First-principles data

C-type Y2O3, nearest-neighbor N_O–Hf_Y pair, defect charge -1, C1 point symmetry by PBEsol at r2SCAN's lattice => length of the defect's N-Hf bond 2.044 Å